Q: What does r²SCAN give for Ag2GaAlS4 [I-4]?
A: The shear modulus of elasticity is 20 GPa and the elastic modulus is 55 GPa.

Task: estimate the r²SCAN+rVV10 result for Fe7Ge3 (iron germanide) [R-3m].
Answer: K0 141 GPa

Q: What does an optimally tuned hybrid (PBE-based) give for CsAsSe3 [P2_1]?
A: The tuned fraction of short-range exact exchange is 34.5 % and the spread Ω of the Wannier function used in the optimal tuning is 2.74 Å².

Q: What does r²SCAN give for Ti8C7 (titanium carbide) [Fm-3m]?
A: The formation energy is -1.0 eV/atom.

Task: estimate the r²SCAN+rVV10 result for RbCrSe2 (rubidium chromium selenide) [R3m].
Answer: K0 51 GPa

Q: What does G0W0 from r²SCAN (with r²SCAN's spin-orbit coupling added) give for Ba3Hf2Se7 (barium hafnium selenide) [I4/mmm]?
A: The calculated direct bandgap Eg,dir (G0W0 with SOC) is 1.55 eV and the calculated direct QP gap minus fundamental QP gap (G_0W_0, SOC included) is 0.24 eV.

Task: estimate the HSE result for Ga9As8N [P1].
Answer: calculated band gap Eg 0.7 eV

Task: estimate the RPA, on RPBE's structures result for the (10-11) facet of BaPd3Tl2 intermetallic [P6mm].
Answer: OH adsorption energy E_ads calculated within the random-phase approximation (RPA) -0.43 eV, oxygen adsorption energy in the random phase approximation 0.48 eV and E_ads(O) − E_ads(OH) (RPA) 0.91 eV

Task: estimate the r²SCAN+rVV10 result for zirconium fluoride [I4/mmm].
Answer: crystal density 4.22 g/cm^3, signed distance to the hull of all other phases (positive above) 139 meV/atom and cohesive energy Ec 5.83 eV/atom
In the lab, ZrF4 (C2/c) shows a cohesive energy of 5.85 eV per atom (heats of formation). In the lab, ZrF4 (monoclinic, C2/c) shows a density of 4.6 g/cm³ (single crystal).

Q: What does r²SCAN+U give for Mg7CrMo16O32 [I222]?
A: The K0 is 157 GPa.

Task: estimate the HSE result for CuMg2GaSe4 (copper magnesium gallium selenide) [I-42m].
Answer: calculated Eg (direct) 2.21 eV and calculated band gap including spin-orbit coupling 2.15 eV

Task: estimate the r²SCAN result for Sr4RuO6 (strontium ruthenium oxide) [R-3c].
Answer: formation energy -2.6 eV/atom

Task: estimate the GGA-PBEsol result for Sc4InN3 (scandium indium nitride) [P6_3/mmc].
Answer: net magnetization 0.0 μB per atom

Q: What does r²SCAN+rVV10 give for Th3AsSe2 [C2/c]?
A: The crystal density is 9.78 g/cm^3, the signed distance to the hull of all other phases (positive above) is 1 meV/atom, the cohesive energy Ec is 6.30 eV/atom and the Fermi-level density of states is 0.64 per eV per atom.

Q: What does r²SCAN+rVV10 give for cubic Laves phase lanthanum dialuminide?
A: The K0 is 71 GPa.
Experiment gives it a bulk modulus of 69 GPa.

Q: What does r²SCAN give for Cd4ZnS5 [P63mc]?
A: The ε_elec from r2SCAN is 5.43.